First-principles data

Compound	System	Functional	Remark	Result
a-InGaZnO (In:Ga:Zn = 3:1:2)	Zn atom (neighbours O at 1.96, 1.97 and 1.99 Å; H at 1.70 Å; nearest metal Ga at 2.98 Å; 1.7 Å from the defect) at an O vacancy holding two H (charge +2; as one H on metal and a hydroxyl; the missing O was bonded to 1 In, 1 Ga and 2 Zn; nearest metals Zn at 1.7 Å, Ga at 2.0 Å, Zn at 2.1 Å, In at 3.0 Å and Ga at 3.4 Å)	HSE06 on r2SCAN geometries	such values missed their lab check; a learned potential made the glass; includes a lasting rearrangement of the glass	⁶⁷Zn quadrupole coupling constant (C_Q) -5.6 MHz; EFG tensor asymmetry 0.62
H₂S adsorbed on F-terminated Si(100)-(2×1) with one F per dimer atom	coverage 0.85 per nm², intact	ωB97M-V//r2SCAN+rVV10	not checked against measurements	adsorption energy, negative when adsorption is favourable -0.34 eV
ceria (cerium dioxide)	nitrogen interstitial defect	r2SCAN with HSE06 band edges	a lower state may be missing	zero-phonon line for electron capture in charge state 0 1.83 eV; structural relaxation energy after a defect of charge 0 captures an electron 0.62 eV; mean phonon energy E_ph for capture of an electron by the 0 charge state 57 meV; lower limit on the Huang–Rhys factor for electron capture by a center of charge 0 10.8; classical barrier for nonradiative electron capture in the 0 charge state 0.60 eV; emission linewidth at 300 K for electron capture by the 0 charge state 0.49 eV
InGaZnO₄ quenched into the amorphous state at 3 K ps⁻¹	O atom (of a hydroxyl; neighbours Ga at 1.94 Å (which has 6 O), Ga at 2.07 Å (5 O), Zn at 2.50 Å (5 O); H at 0.972 Å; 0.97 Å from the defect) at interstitial H (charge -1; as a hydroxyl; nearest metals Ga at 2.4 Å, Ga at 2.5 Å, Zn at 2.5 Å, Ga at 2.6 Å and In at 2.7 Å)	r2SCAN	such values missed their lab check; a learned potential made the glass; metals trap two of the electrons, and in HSE06 such forms are almost never as stable as charge +1; includes a lasting rearrangement of the glass	electric quadrupole coupling constant C_Q of the O-17 nucleus -6.27 MHz; EFG tensor asymmetry 0.59
CH2CH(CH2)O adsorbed on Ir(111)	-	rev-vdW-DF2	this method missed its lab check	formation energy relative to CH₄(g), H₂O(g) and H₂(g) 2.44 eV
a bilayer of α-In2Se3-type In2S3 (fourfold side down) in AbBcA AcCbA stacking	sites lettered from the bottom, anions in capitals	LDA	not checked against measurements; rough, as the gap is nearly or fully closed; a layer's own planes slip at some shifts, so it may keep its form only by symmetry	energy relative to AbBcA BaAcB stacking 81.82 meV per unit cell; vdW gap d_vdW (atomic plane to atomic plane) 3.641 Å; ΔV (top vacuum − bottom vacuum) -2657.7 mV
germanium (Ge)	germanium vacancy, net spin 1 μB at charge -3 and 0 μB at charge -4	r2SCAN	one charge would lose its carrier to a band; depends on the cell's size; this method missed its lab check	(-4/-3) transition level above the valence band 0.62 eV; (-4/-3) transition level below the conduction band -0.17 eV
the gas-phase dissociation Ru(EtCp)(CO)⁺ → Ru(CO)⁺ + EtCp	-	ωB97M-V//ωB97X-D3(BJ)	not checked against measurements	dissociation energy at 0 K 4.77 eV